* Ge2SnSiO8 [P1]: DFT-PBEsol (remark: doubtful) harmonic mean of the directional hole effective masses 7.019 m_0
* Ca3Ag3As2P [P-62m]: DFT-PBEsol bulk modulus K 72 GPa
* chromium dioxide, slab model of the (100) surface, about 9 Å thick: DFT-PBE work function 6.0 eV
* Mo2N [R-3m], (11-20) surface, 5.8 Å film: RPBE work function 3.5 eV; vs measured: Mo2N (phase not stated): work function 5.33 eV
* FeNbO4 [Cmmm], (010) surface, 10.1 Å film: SevenNet-0 (machine-learned potential) (remark: not the ground state) specific surface energy 0.4 J/m²
* HfZrTi6O16 [P1]: GFN1-xTB (tight binding) maximum phonon frequency at Γ (simulation cell) 733.0 1/cm, formation energy referenced to the Cm phases of HfTi3O8 and ZrTi3O8 -4.079 meV atom⁻¹
* Bi2NiPdY2 [R3m], gold dopant on a nickel site, 1 in 4: AM05 (remark: doubtful: it includes the strain energy of another functional's geometry) substitutional energy 0.1 eV
* HfZrN2 [Pm]: PET-OMat-S (machine-learned potential) bulk modulus K 243 GPa
* TaAg [P4/nmm], (001) surface, 6.0 Å film: DFT-r2SCAN DOS within ~0.2 eV of EF 1.782 states/eV per atom
* AlIn2GaAs4 [P-42m]: PET-OMat-S+D3(BJ) (machine-learned potential) mean atomic volume 26 Å³ per atom
* MoWS2Se2 [P-6m2], neutral tungsten vacancy, 24-atom cell: HSEsol maximum site-projected spin moment 0.000 Bohr magnetons
* Co2NiSi6 [Immm]: r2SCAN+rVV10 DOS within ~0.4 eV of EF 0.214 states/eV per atom
* PdGa5 [I4/mcm], In substituting for Pd, 1 in 4: PW91 (remark: doubtful) DOS within ~0.4 eV of EF 0.298 states/eV per atom
* IrYC2 [Amm2]: DFT-r2SCAN DOS within ~0.2 eV of EF 0.223 states/eV per atom, average vF 4.141 10⁵ m/s
* HfSTe [P3m1]: optB86b-vdW (remark: doubtful: it includes the strain energy of another functional's geometry) formation energy -1.3 eV atom⁻¹
* CuPt, slab model of the (11-20) surface, about 10 Å thick ({110} on the underlying cubic axes), with Ag for the outermost Cu: DFT-PBEsol DOS within ~0.2 eV of EF 0.625 states/eV per atom